{"compound": "a-La0.64Si0.36O1.68", "method": "DFT (r2SCAN)", "remark": "a learned potential made the glass", "static relative permittivity": 16.9}
{"compound": "a-Hf0.42Si0.34Al0.24O1.88", "method": "DFT (r2SCAN)", "remark": "a learned potential made the glass", "static relative permittivity": 9.80}
{"compound": "amorphous La50Hf34Zr16 oxide", "method": "DFT (r2SCAN)", "remark": "a learned potential made the glass", "static relative permittivity": 23.8}
{"compound": "amorphous Si58B15C14N13 at 2.537 g/cm³", "method": "DFT (r2SCAN)", "remark": "a learned potential made the glass", "static relative permittivity": 17.0}
{"compound": "amorphous Ge34Sb13S30Te23", "method": "DFT (r2SCAN)", "remark": "a learned potential made the glass", "static relative permittivity": 25.9}
{"compound": "a-Al0.68Ge0.19Si0.13O1.66", "method": "DFT (r2SCAN)", "remark": "a learned potential made the glass", "static relative permittivity": 8.08}
{"compound": "a-Si0.44H0.3C0.19O0.07 (2.209 g/cm3)", "method": "DFT (r2SCAN)", "remark": "a learned potential made the glass", "static relative permittivity": 9.05}
{"compound": "a-Ta0.54Al0.21W0.19Ti0.06O2.35", "method": "DFT (r2SCAN)", "remark": "a learned potential made the glass", "static relative permittivity": 13.9}